r2SCAN+rVV10 run on tetragonal AlInAs₂(100) [zincblende (110)] grown on tetragonal silver indium sulfide (110), lattice match 2 (remark: not checked against measurements) finished: valence band offset Ev(AlInAs₂) − Ev(AgInS₂) = 0.67 eV, conduction band offset Ec(AlInAs₂) − Ec(AgInS₂) = 1.01 eV
r2SCAN+rVV10 run on monolayer germanium selenide supported on nickel(111) (remark: the sheet didn't stay whole) finished: Wad (unrelaxed) = 1.966 J m-2, equilibrium interlayer distance deq = 2.139 Å, work function Φ of the contact = 4.974 eV, vacuum level (VL) shift due to the added sheet = -0.526 eV
r2SCAN+rVV10 run on R-3c Al2O3(01-12) on Cmme Pb2OClF(001) finished: ideal work of separation (W_sep) = 1.06 J m-2, minimum distance across the interface d_min = 1.78 Å, interface dipole Δ = 0.30 eV
a dielectric-dependent hybrid + spin-orbit coupling run on β-Ga2O3/β-Al0.75In0.5Ga0.75O3 on β-Ga2O3(−201) finished: conduction band offset Ec(β-Al₀.₇₅In₀.₅Ga₀.₇₅O₃) − Ec(β-Ga₂O₃) = 0.180 eV, theoretical Eg(β-Ga₂O₃) = 5.050 eV, theoretical Eg(β-Al₀.₇₅In₀.₅Ga₀.₇₅O₃) = 4.969 eV
r²SCAN run on amorphous Zn0.7Zr0.3O1.3 on Si (remark: a learned potential made the glass; this method failed its lab check) finished: volumetric mass density of the gate dielectric = 5.411 g/cc, optical dielectric constant of the insulator = 4.163
r2SCAN+rVV10 run on rhombohedral bismuth(011̄2)/zircon-type zirconium silicate (110) junction finished: minimum distance across the interface d_min = 3.02 Å, interface dipole Δ = -0.18 eV
dielectric-dependent PBE0 run on amorphous Nd₀.₆Sc₀.₄O₁.₅ on a 4H-SiC substrate (remark: a learned potential made the glass; 4f levels left out) finished: theoretical electronic band gap of the insulating layer = 5.310 eV
r2SCAN+rVV10 run on cubic TaIr₃(110)/cubic aluminum arsenide (110) junction (remark: this method failed a lab check: work of separation) finished: ideal work of separation (W_sep) = 3.53 J m-2